{"formula": "LuZn2", "sg": "Imma", "case": "r2SCAN structure, axes a < b < c", "xc": "GGA-PBEsol", "ballistic conductance per unit area across the (111) plane [×10¹⁵ S/m²]": 0.605}
{"formula": "gaseous TaCl(NMe2)", "case": "name: chloro(dimethylamido)tantalum", "xc": "PBE0-D3(BJ)//ωB97X-D3(BJ)", "remark": "not checked against measurements; a ground state's spin is unsure", "vertical ionisation energy (VIE) [eV]": 6.66, "adiabatic ionisation energy [eV]": 6.49, "vertical first electron affinity [eV]": 0.57, "adiabatic electron affinity EA_ad [eV]": 0.63, "vertical electron detachment energy of the anion [eV]": 0.90}